First-principles data

| Formula | Space group | System | Method | Remark | Result |
|---|---|---|---|---|---|
| Cs3PS4 | I-43m | - | HSE06+BSE | - | binding energy of the lowest direct exciton 1.306 eV |
| scheelite-type calcium molybdate | - | -1.5% uniaxial strain along [110] | GGA-PBEsol | - | energy relative to the unstrained cell 0.919 meV/atom; uniaxial stress, positive in tension -1.538 GPa |
| Ga6AlN7 | R3m | - | GGA-PBEsol | without LO-TO splitting | highest zone-center phonon 781 cm⁻¹ |
| Ga4NPSbAs | I-4 | - | GGA-PBEsol | - | elastic constant C33 122.9 GPa; elastic constant C44 66.52 GPa; Poisson's ratio (Hill average) 0.258; Vickers hardness (empirical estimate) 7.450 GPa; longitudinal speed of sound in a polycrystal 5.241 km/s; transverse speed of sound in a polycrystal 2.994 km/s |
| Cu2Sc2SO3 | Cm | - | optB86b-vdW | - | computed smallest direct gap 1.458 eV |
| In4AlPAs4 | Imm2 | - | HSE | - | longest distance from In to its first shell of neighbours 2.635 Å |
| ScIn2Al | P4/mmm | - | vdW-DF2 | doubtful | mean Fermi velocity 5.581 10⁵ m/s |
| Ti5Ru | P4/mmm | - | r²SCAN | - | volume 16 Å³ per atom |